At the scalar-relativistic r2SCAN level, an isolated neutral Co–Os atom pair (putative electronic ground state) shows an energy of the next electron configuration found above the lowest (1.5 Å apart) of 0.05 eV, an energy of the next electron configuration found above the lowest (1.6 Å apart) of 0.38 eV, an energy of the next electron configuration found above the lowest (1.8 Å apart) of 0.64 eV and an energy of the next electron configuration found above the lowest (2 Å apart) of 0.35 eV.

According to scalar-relativistic r2SCAN, an isolated neutral Fe–Y atom pair (putative electronic ground state) has an energy of the next electron configuration found above the lowest (1.8 Å apart) of 0.73 eV and an energy of the next electron configuration found above the lowest (2 Å apart) of 0.87 eV.